Formula  Symmetry  System  Method  Calculated bandgap energy [eV]
Mo2W3Ta3  Immm  under uniaxial strain of +1.2% in the [001] direction  HSE  0.00
V2Nb2B3  C2/m  using the Nb2V2C3 cell parameters  HSE12s+SOC  0.00
AuSi4Sb2  C2/m  -2% isotropic strain within the (001) plane  HISS  0.00
Cr4N  Pm-3m  -  MS-PBEl  0.00
Si2CGe  Cmm2  uniaxial ε_[001] = +3%, ε⊥ = 0  GFN1-xTB (tight binding)  0.00
Ni3Pd  Imm2  FM state  GGA-PBEsol  0.00
Sn2AuCu9  P4/mmm  using the Pd9AuSn2 cell parameters  HISS  0.00
PoSe3  Im-3m  +2.25% (001) biaxial strain, out-of-plane dimension fixed  HSE  0.00
ZrTeSe4  C2/m  +1.5% isotropic strain within the (100) plane  HSE06+D3  1.00
VK2FCl4  P4/mmm  -  r²SCAN  0.00
In2Pd4Mg3  P-3m1  -  LDA  0.00
NiRuMo2Si2  Ima2  -  PBEsol+DMFT  0.00